Calculated properties

Within RPBE//rev-vdW-DF2, CHCHCHCHCH* dissociation to CHCHCHCHC* + H* at the (111) surface of platinum is found to have an Ea from the adsorbed reactant of 0.63 eV.
Within ωB97M-V//ωB97X-D3(BJ), the gas-phase oxidative addition Mo(EtCp)2 + CH3CH2I → Mo(C2H5)(EtCp)2I is found to have an Eckart tunneling coefficient of the highest-lying TS along the singlet reaction path at 100 °C of 1.1, an Eckart tunneling coefficient of the highest-lying TS along the singlet reaction path at 200 °C of 1.1, an Eckart tunneling coefficient of the highest-lying TS along the singlet reaction path at 300 °C of 1 and an Eckart tunneling coefficient of the highest-lying TS along the singlet reaction path at 400 °C of 1.
Within ωB97M-V//ωB97X-D3(BJ), the gas-phase ligand exchange PtH(CH3)2Cp + AlH3 → PtH2(CH3)Cp + AlH2(CH3) is found to have a ratio of the Eckart tunneling-corrected to the uncorrected rate constant for the highest TS at 100 °C of 1.1, a ratio of the Eckart tunneling-corrected to the uncorrected rate constant for the highest TS at 200 °C of 1, a ratio of the Eckart tunneling-corrected to the uncorrected rate constant for the highest TS at 300 °C of 1 and a ratio of the Eckart tunneling-corrected to the uncorrected rate constant for the highest TS at 400 °C of 1.
an individual tin atom on otherwise adsorbate-free silicon (100) with rows of buckled dimers forming a p(2×2) structure was studied in r²SCAN+rVV10 (remark: this method missed its lab check on barriers; the search for paths was incomplete; assumes that the spin changes freely along the path), where its minimum activation energy for surface diffusion by hopping equals 0.445 eV.
The band of the C-C stretch of CH3 bonded to C (mixed with the rock of CH3 bonded to C; bend of CH bonded to two C and Ru; one mode per cell) at the reacting site after the step N-H* + Ru(EtCp)(dmpd) → N-Ru(EtCp)* + Hdmpd (dmpd = 2,4-dimethylpentadienyl) on β-Si3N4(0001) with NH2 and NH coverages of 6.0 and 6.0 nm⁻² (1.5 nm² surface cell) was studied in rev-vdW-DF2 (remark: the product may have lower forms), where its mean bond length ⟨r⟩ of the stretching bonds equals 1.529 Å.
Within DD-PBE0 on HSE06 geometries, the vacancy–Si complex (V_{P}–Si_{Ga}) in zinc-blende GaP (charge +1, spin 1/2, about Cs symmetry, nucleus: Ga with 4 P at 2.36 to 2.37 Å, 7.66 Å from the atom with the most spin, mean of 2 alike) (remark: this charge is never the stable one) is found to have a net spin within the atom's Voronoi cell of 0.010 electrons.
Within PBEsol on HSE06 geometries, a Re-on-Ga substitution in wurtzite GaN (charge +1, spin 1/2, about Cs symmetry, nucleus: Re with 4 N at 1.93 to 2.04 Å, part of the defect and with the most spin) is found to have a net spin within the atom's Voronoi cell of 0.673 electrons.
The band of the C-H stretch of CH3 bonded to N (2 modes per cell) at the reacting site after the step O-HfCl3* + Me2NNH2 → O-HfCl2(NHNMe2)* + HCl (earlier: HfCl4 binds at O-H and loses Cl as HCl) on α-cristobalite SiO2(101) with a single-silanol density of 4.9 nm⁻² (1.6 nm² surface cell) was studied in PBEsol (remark: not checked against measurements; the product may have lower forms), where its infrared intensity per cell for polarization perpendicular to the surface equals 1.6 km/mol.
the aqueous cleavage of the Si-Ge bond of SiH2-Ge on an edge of a ten-atom cage cut from silicon and capped with H, as on a (100) face, with Si elsewhere (a cluster model of SiGe) by water (+3 explicit H2O, pure H2O, direct, no adduct) was studied in r²SCAN-D4/SMD//B3LYP-D4 (remark: this method missed its lab check), where its Gibbs free energy of the reactant complex relative to the separated reactants at 25 °C equals 19.3 kJ/mol, its Gibbs energy of the first transition state relative to the separated reactants (Si-O forms, Si-Ge breaks and 2 H transfers, 25 °C) equals 91.1 kJ/mol, its free energy at 25 °C of the bond-cleaved intermediate with a new group on the centre, relative to the isolated reactants equals 78.6 kJ/mol, its G_rel of the 2nd TS (2 H transfers, T = 25 °C, zero at isolated reactants) equals 76.0 kJ/mol and its Gibbs free energy of the product complex relative to the separated reactants at 25 °C equals -8.0 kJ/mol.
Within r²SCAN+rVV10, Si/Nb(100) (single adatom) is found to have an adatom–surface-atom exchange energy of 1.339 eV.
Within HSE06, a V_As–F pair near the Al2O3/In0.5Ga0.5As(001) heterointerface, cation-terminated substrate (d = 4.9 Å into In0.5Ga0.5As, measured from interface 1 (Al2O3 on the upper, cation-terminated (001) face of In0.5Ga0.5As)) (remark: one site in one model; includes a wider rearrangement of the stack; not checked against measurements) is found to have a ΔE(passivation) with F2 molecules as the source or sink of atoms, for εF at midgap in In0.5Ga0.5As (negative values exothermic) of -3.96 eV and a reaction energy for defect + HF → passivated defect + 1/2 H2 (negative if exothermic), Fermi level at midgap of In0.5Ga0.5As of -1.05 eV.
The etch step NF3(g) → F (on 1 Ti) + F (on 2 Ti) + NF (on 1 O), which frees NOF, with the surface's Ti-O and Ti-O parted (NF3 breaking its N-F bond) on bare anatase TiO2(101) surface (1.16 nm² supercell) was studied in HSE06-D3(BJ)//r²SCAN+rVV10 (remark: not checked against measurements), where its E_ads before reaction (negative = bound) equals -0.35 eV and its reaction energy referenced to the separated reactants equals -3.64 eV.
Within r²SCAN+rVV10, the band of the symmetric Ru-C stretch of CH bonded to two C and Ru (mixed with the bend of OH bonded to Hf and Ru; one mode per cell) at the reacting site after the step O-H* + Ru(EtCp)(dmpd) → O-Ru(EtCp)* + Hdmpd (dmpd = 2,4-dimethylpentadienyl) on hydroxylated monoclinic HfO2(-111), with 2.3 terminal OH and 2.3 bridging OH per nm² (1.3 nm² cell) (remark: such values missed their lab check in r2SCAN+rVV10; the product may have lower forms) is found to have a harmonic vibrational wavenumber ν̃ of 378 cm⁻¹.
An N atom (bonded to 2 C and Zr, and to Al of the surface) of intact adsorbed Zr(NMe2)4 on a-Al2O3 (7.2 OH/nm²) (adsorbed at a surface density of 0.45 × 10¹⁴ per cm²) was studied in r²SCAN on r²SCAN+rVV10 geometries (remark: one small patch, and a learned potential made the glass; the surface is metastable, as it has a lower form; at best metastable, as a reacted form is lower), where its Bader charge on N in the ground state equals -1.41 e, its Bader atomic charge q(N) in the core-hole final state, hole charge counted equals -1.27 e and its Bader electrons gained by the adsorbate upon core-hole creation (overestimates the charge transfer) equals 0.13.
An O atom (bonded to 3 Co of the surface; one of 2 alike) of the adsorbed product of the step O2 → O* + O* (O2 dissociates at its O-O bond) on bare Co(0001) (coverage 1.19 per nm²) was studied in r²SCAN ΔSCF on r²SCAN+rVV10 geometries (remark: not checked against measurements; the product may have lower forms), where its XPS chemical shift of O 1s vs. O bonded to 2 H in H2O(g) (adsorbate-free surface work function added) equals -5.80 eV, its oxygen 1s chemical shift (initial-state part, relative to oxygen bonded to 2 H in H2O vapour, after adding the work function of the surface without adsorbates) equals 0.61 eV and its final-state (FS) term of the O 1s CLS (ref. O bound to 2 H in H2O gas, adsorbate-free surface WF added) equals -6.41 eV.
Within rev-vdW-DF2, an ordered monolayer of the carboxylic acid C13H23F3O2 (R-COOH → RCOO* + H*, R = 12,12,12-trifluorododecyl, H* on a surface anion) on clean rutile SnO2 (110) surface (packing density 2.33 molecules/nm², 1 per supercell) (remark: this kind of calculation missed its lab check; sensitive to the slab's thickness; such tilts were far too large) is found to have a cant angle of the chains from the surface normal of 66 deg.
Within r²SCAN+rVV10, Pca2₁ ZrO2 with 6.25% Sn on the cation sites (lattice-matched to the polar phase's (111) plane under +2% biaxial strain, own minimum-energy orientation, cation disorder from a single Zr30Sn2O64 SQS) (remark: not checked against measurements) is found to have a shortest lattice parameter of the pseudocubic cell of 5.092 Å, a second-longest pseudocubic lattice parameter of 5.113 Å and a longest edge of the pseudocubic cell of 5.338 Å.
Within r²SCAN with half a core hole, an O atom (neighbours In at 2.08 Å (which has 5 O), In at 2.09 Å (5 O), In at 2.19 Å (5 O), In at 2.39 Å (6 O)) in amorphous indium gallium zinc oxide with an atomic ratio of In:Ga:Zn = 10:1:1 (quenched, defect-free, sample ID 5, 1 eV broadening applied, energy calibrant: measured ZnO peak) (remark: such values missed their lab check; a learned potential made the glass) is found to have an O K-edge absorption threshold (taken at a cross-section of 0.25 Mb) of 531.59 eV, an absorption-weighted mean photon energy ⟨E⟩ at the O K edge from 528 to 548 eV of 538.35 eV, an O K-edge XANES peak energy (peak 1 of 3) of 533.5 eV, an O K-edge photoabsorption peak location (no. 2 of 3) of 537.4 eV and an E_peak (O K-edge absorption, peak 3 of 3) of 547.1 eV.
Within r2SCAN, the Si–N complex (Si_{Ga}–N_{As}) in zinc-blende GaAs (charge -1, Cs symmetry, atom: the defect's Si, with 1 N, 1 Ga and 2 As as neighbours) is found to have a largest eigenvalue of the on-site force-constant matrix (all other atoms held fixed) of 23.0 eV/Å², an on-site force constant along the intermediate principal axis (all other atoms fixed) of 8.66 eV/Å² and an on-site IFC (softest axis, other atoms fixed) of 7.62 eV/Å².
Within TASK on r²SCAN+rVV10 geometries, 2H-MoS2 (P63/mmc) with Sb on 1% of the S sites (3.7×10²⁰ cm⁻³) (bulk layered crystal, periodic array of neutral dopants, at the undoped r2SCAN+rVV10 lattice, no spin-orbit coupling) (remark: not checked against measurements) is found to have a Fermi velocity relative to that of the undoped band, corrected for supercell zone folding of 0.93, an unfolded-band spectral weight at kF of 89 %, a site-projected band weight on Sb (Fermi surface) of 3.0 % and a band weight on replaced host atom (undoped, at FS) of 0.3 %.
CaO in the rock-salt structure with Sr occupying 4 of the 16 Ca sites in the cell (one quasi-random cell, stress-free, space group Fmm2, pseudocubic axes a ≤ b ≤ c) was studied in PBEsol on r²SCAN+rVV10 geometries (remark: this method missed its lab check), where its ion-clamped dielectric constant in the a direction equals 3.87, its optical dielectric constant along the b axis equals 3.87 and its optical dielectric constant along the c axis equals 3.86.
The vacancy–N complex (V_{Zn}–N_{O}) in monoclinic InGaZnO4 (space group P2/m, #10) (cation-ordered structure, O site coordinated by 2 Ga + 2 Zn (mean distance 1.99 Å), total magnetic moment 2 μB for q = +1 and 1 μB for q = 0) was studied in r2SCAN (remark: one charge is never the lowest (negative U); such values missed their lab check), where its structural relaxation energy of the q = +1 state from the atomic positions of the q = 0 state equals 1.18 eV, its S (q = +1, from the q = 0 geometry) equals 35, its effective phonon energy ħΩ in charge state +1, along the +1/0 configuration coordinate equals 29 meV and its effective phonon energy ħΩ in charge state 0, along the +1/0 configuration coordinate equals 31 meV.
Within PBE0-D3(BJ) on r²SCAN+rVV10 geometries, the reaction Si-O + CH3OH → Si-OCH3 + H-O of one molecule with one Si-O bond in OSG (SiCOH) with one methyl group per three Si atoms (modeled as Si30C10O55H30) (single site chosen for low product energy, bond length: 1.63 Å, attacked Si coordination: 3 O + 1 C, leaving O coordination: 2 Si, bond angle at that O: 151°) (remark: barely checked against measurements; the glass is a bond-switching model; probably about 0.2 eV too low, to judge by coupled cluster on molecules) is found to have a relative TS energy ΔETS (w.r.t. the gas-phase reactant and guest-free glass) of 1.05 eV and an E_act with respect to the molecule's most favorable state next to the bond of 1.15 eV.
An ordered monolayer of the phosphonic acid C6H7O3P (R-PO(OH)2 → RPO3* + H2, R = phenyl) on unmodified NiAl (110) surface (packing density 3.46 molecules/nm², 2 per supercell) was studied in r²SCAN+rVV10 on rev-vdW-DF2 geometries (remark: not checked against measurements; the molecules pull a cation off the surface, and may etch it), where its ΔE_rxn per molecule (vs uncoated surface + gas, negative if favourable) equals -3.23 eV.
Within r²SCAN+rVV10, a V adatom on bare RuAl(110) (remark: this method missed its lab check on metal adatoms; the program warned about an electronic state; functionals disagree on its spin; the slab's magnetism may be an artefact) is found to have an adatom binding energy relative to the free atom (negative = bound) of -4.707 eV.
The 90 O atoms in amorphous indium gallium zinc oxide with an atomic ratio of In:Ga:Zn = 1:1:2 (pristine structure from quench run 8) was studied in r2SCAN (remark: not checked against measurements; a learned potential made the glass), where its mean initial-state ΔEB(O 1s) for the 5 sites with O–Zn coordination number 4 (zero at the mean of all O sites) equals -0.03 eV.
Within r²SCAN+rVV10//rev-vdW-DF2, HCOOH adsorbed on Mo(110) precovered with 1.7 C6H6 per nm² (1.75 nm² cell) (remark: the same calculation in rev-vdW-DF2 missed its lab check on clean surfaces) is found to have an adsorption energy, with more negative values meaning stronger binding of -1.92 eV.
Within r²SCAN on r²SCAN+rVV10 geometries, the reaction Si-O + HCl → Si-Cl + H-O of one molecule with one Si-O bond in Si28B6P4O75 glass (a borophosphosilicate with Si, B and P in the atomic proportions 14:3:2) (scission of a representative 1.6 Å bond, with 4 O around the attacked silicon and 2 Si subtending 138° at the leaving oxygen) (remark: the same calculation in r2SCAN+rVV10 missed its lab check on reaction energies; the glass is a bond-switching model; the attacked bond doesn't fully break) is found to have a reaction energy relative to the gas-phase molecule and the pristine glass (negative = exothermic) of 1.52 eV.
Within rev-vdW-DF2, an adlayer of CH3 on Al/Cu-terminated η2-CuAl(001) (axes b < c < a) (supercell area of 1.23 nm²) is found to have a WF at 8.1 per nm² of 5.01 eV, an average QTAIM (Bader) charge per adsorbate at 8.1 nm⁻² of -0.67 e, a WF at 8.9 per nm² of 4.76 eV and an average QTAIM (Bader) charge per adsorbate at 8.9 nm⁻² of -0.66 e.
Within r²SCAN+rVV10, initially clean Au(100) after adsorption of 17.8 H atoms per nm² (1.34 nm² supercell) (remark: a rebuilt layer, which a real surface needn't reach; from a provisional projection) is found to have a back-bond strength as mean ICOHP before modification, Au–Au bonds that stay intact at surface Au bonding to 1 added H of -0.68 eV and a mean ICOHP of remaining gold–gold back bonds after the modification at surface Au attached to 1 added H of -0.68 eV.
Within ωB97M-V/SMD//B3LYP-D4, the reaction in which H2O2 in water oxidizes the aluminum–arsenic bond of the AlAs model cluster AlCl2(H2O)-AsH2 (extra explicit H2O: 3, etchant: 1 mol/L, reaction type: multistep oxidation) (remark: this method missed its lab check; the change with temperature is unreliable; B3LYP-D4 and ωB97M-V disagree, so the saddle may be misplaced; probably too high, as this functional overestimates saddles with a long O-O bond; the metal has fewer neighbors than in many solids, so may react far more easily than its film; the metal may hold too few waters; ωB97M-V's barriers on metals are below measured ones) is found to have a Gibbs free energy barrier at 80 °C (largest rise from the reactants or any preceding minimum) of 87.3 kJ/mol and a decadic logarithm of the Eyring–Polanyi rate per bond in s⁻¹ at 80 °C with etchant at 1 mol dm⁻³ of 0.0.
Hf0.5Zr0.5O2:Sr (Pca2₁, 6.25% cation-site substitution, 3.12% of O sites vacant for charge balance) (biaxially strained (+2%) (001) film, single Hf15Zr15Sr2O62 SQS, coherent polarization reversal, O-crossing path through Pbcm (cation planes traversed)) was studied in HSE06 on r²SCAN+rVV10 geometries, where its calculated E_gap (at the transition state) equals 4.9 eV.